Compound & Symmetry & Functional & Remark & Result \\
\hline
Ba4In3Sn & Pmm2 & DFT-r2SCAN & - & spontaneous magnetization 0.022 T; spin polarisation at the Fermi level -15 % \\
LaIn4 & Imma & DFT-r2SCAN & metallic, and in good metals electrons carry most of the heat & Pugh ratio (K/G) 2.18; longitudinal speed of sound 3.42 km/s; transverse sound velocity 1.83 km/s; mean acoustic wave velocity 2.04 km/s; Debye temp. 203 K; κ_min 0.44 W/m-K \\
NbPd6Al & P4/mmm & DFT-r2SCAN & - & E_form -0.56 eV atom⁻¹ \\
Sb3Te2S & P-3m1 & r2SCAN+rVV10 & metallic, and in good metals electrons carry most of the heat & Pugh ratio (K/G) 1.59; longitudinal speed of sound 3.10 km/s; transverse sound velocity 1.81 km/s; mean acoustic wave velocity 2.01 km/s; Debye temp. 192 K; κ_min 0.39 W/m-K \\
AcZr2F11 & Ibam & DFT-r2SCAN & - & Zr–F nearest-neighbor distance 2.03 Å; Ac–F nearest-neighbor distance 2.51 Å \\
TaPt2Zn & P4/mmm & DFT-r2SCAN & - & mean net atomic charge of Ta from Bader analysis 1.29 e; mean net atomic charge of Pt from Bader analysis -0.93 e; mean net atomic charge of Zn from Bader analysis 0.57 e \\
Co3PdAl4 & P4/mmm & DFT-r2SCAN & - & C11 279 GPa; C12 117 GPa; C13 131 GPa; C33 259 GPa; C44 133 GPa; C66 134 GPa \\
Ba2SrTcO6 & P21/c & DFT-r2SCAN & - & density of electronic states at εF 0.18 per eV per atom \\
Cu5Sn2S7 & C2 & DFT-r2SCAN & - & mean Bader atomic volume of copper 13.6 Å^3; mean Bader atomic volume of tin 18.7 Å^3; mean Bader atomic volume of sulfur 24.0 Å^3 \\
La2CoGe2 & C2/m & DFT-r2SCAN & - & shear modulus μ 41.0 GPa; Young's modulus 102 GPa; Poisson's ratio σ 0.25; mass per unit volume 6.75 g/cm^3; bulk modulus of elasticity 65.8 GPa; universal elastic anisotropy (AU) 0.35 \\
Bi2CoTiO6 & Pm & r2SCAN+U & - & E_form -1.91 eV atom⁻¹ \\
weberite Cd2Sb2O7 & - & DFT-r2SCAN & - & mean Bader atomic volume of cadmium 14.8 Å^3; mean Bader atomic volume of antimony 8.8 Å^3; mean Bader atomic volume of oxygen 12.8 Å^3 \\